Calculated properties

According to r2SCAN meta-GGA, LaYV2O8 (space group I-4) has a static permittivity of 17.0.